DFT results

orthorhombic Sr₃Zn₂O₅ (Immm); PBEsol (remark: doubtful: the gap is so narrow that the bands may be inverted); electron effective mass m*: 0.34 m0
orthorhombic CuInSb (Fmmm); PBEsol; density of electronic states g(E) within roughly 0.2 eV on either side of the Fermi level: 0.373 states/eV per atom; direction-averaged Drude plasma frequency: 7.457 eV; bulk resistivity × MFP, directional mean: 9.759 10⁻¹⁶ Ω m²
orthorhombic ordered Hf₀.₇₅Zr₀.₂₅C (Pmmm); PBEsol; density of electronic states g(E) within roughly 0.2 eV on either side of the Fermi level: 0.137 states/eV per atom; G_H: 186.1 GPa; Young's modulus E in the Hill approximation: 447.5 GPa; Voigt-Reuss-Hill Poisson ratio ν_VRH: 0.202; longitudinal acoustic velocity (polycrystalline average): 6.628 km s⁻¹; polycrystalline shear wave velocity: 4.050 km s⁻¹
AcGaF6 (R-3m), at 16 GPa; HSE06; a: 6.881 Å; unit-cell parameter c: 6.722 Å; ρ_calc: 7.424 g/cc; average nearest-neighbor distance: 1.931 Å; shortest Ga–neighbor distance in the first coordination shell: 1.846 Å; distance from gallium to the furthest atom in its first coordination sphere: 1.846 Å